Computed values

Within optB86b-vdW on r²SCAN geometries, solute Pt atoms in hafnium monocarbide (Fm-3m) (rich limits set by the pure elements or spontaneous vacancies, ignoring other compounds) (remark: the same calculation in r2SCAN missed its lab check) is found to have an equilibrium activation energy for diffusion by the C vacancy mechanism, relative to its most stable site (Hf-rich limit) of 3.74 eV and an activation energy for C-vacancy-mediated diffusion at equilibrium under C-rich conditions, referenced to the most stable site of 6.14 eV.